DFT results

LDA predicts that Si on the Al site (site 2 of 4) in GaAl7P8 (P-42m) (substitution level 1/14) (remark: doubtful) has a net spin moment of the cell of 0.001 μB and a largest spin moment on one atom of 0.000 μB.
PBEsol predicts that Y on the Sr site (15-fold site) in Sr2GeO4 (Ama2) (substitution level 1/8) has a net spin moment of the cell of 1 μB and a largest spin moment on one atom of 0.179 μB.
r2SCAN predicts that Mo on the Ga site in Ga2Te5 (I4/m) (substitution level 1/8) has a net spin moment of the cell of 0.996 μB and a largest spin moment on one atom of 0.839 μB.
SCAN predicts that a neutral Au vacancy in NaAuO2 (P21/m) (calculated in a cell of 32 atoms) has a net spin moment of the cell of 3 μB and a largest spin moment on one atom of 0.376 μB.